Computed values

crystal & symmetry & system & functional & remark & result \\
\hline
ordered Mg0.2Cd0.8Se(100) slab & I-4 & film thickness 9.6 Å & DFT (LDA) & - & E_vac − E_VBM 5.69 eV \\
V2CrS4Se2 & P3m1 & - & BEEF-vdW & doubtful: the moment doesn't fit the electron count, so bands are partly filled on this k-mesh & largest local magnetic moment (spin contribution) 0.935 μB \\
Hf5Te4 & I4/m & Br_Te, substituted fraction x = 1/12 & AM05 & - & electronic density of states near the Fermi level (within about 0.4 eV) 0.554 states/eV per atom \\
K2CaSnO4 & P2/m & neutral V_K (site 1 of 2), periodic cell with 32 atoms & r²SCAN+D3(BJ)-ATM & - & cell spin magnetic moment 1 μB; largest local magnetic moment (spin contribution) 0.118 μB \\
Ag4In2B2PSe7 & P1 & close dopant pair & DFT-r2SCAN & - & E_int of the pair (< 0 for attraction) 0.013 eV \\
SrCrNiP2 & I-4m2 & neutral Cr vacancy, 25-atom cell, from the pure elements & DFT-r2SCAN & doubtful & energy of formation -0.42 eV \\
HfTi2In & P4/mmm & - & DFT-r2SCAN & - & electronic density of states near the Fermi level (within about 0.4 eV) 1.109 states/eV per atom \\
WRh8 & I4/mmm & - & r²SCAN+rVV10 & doubtful: it includes the strain energy of another functional's geometry & formation energy from the elements -0.15 eV atom⁻¹ \\
Fe2Pd6Ag & C2/m & - & DFT-HSE06 & - & magnetic moment per atom 0.93 μ_B/atom \\
Sc4TiO4Se4(001) slab & C2/m & film thickness 16.2 Å & AM05 & - & work function 4.83 eV \\
Pt4Ag(110) slab & I4/m & film thickness 13.3 Å & r²SCAN+rVV10 & - & work function 5.39 eV \\
MgScCuZn & F-43m & - & PET-OMat-S (machine-learned potential) & - & cell volume per atom 17.0 Å^3/atom \\
ordered Hg0.25Zn0.75S0.625Se0.375 & R3m & neutral Se_S (site 1 of 5), 48-atom cell, μi = μi(pure element) & r²SCAN+rVV10 & - & energy of formation 0.12 eV \\
ordered MgSe0.5Te0.5 & P3m1 & - & DFT-r2SCAN & - & computed VBM–CBM gap 2.42 eV \\
BaMg3(0001) slab & P63/mmc & film thickness 5.4 Å & SevenNet-0 (machine-learned potential) & - & surface formation energy 0.31 J m⁻² \\
TaW3SSe7 & Pm & neutral Se vacancy (site 1 of 7), 24-atom cell, from the pure elements & rev-vdW-DF2 & doubtful: it includes the strain energy of another functional's geometry & energy of formation 3.22 eV \\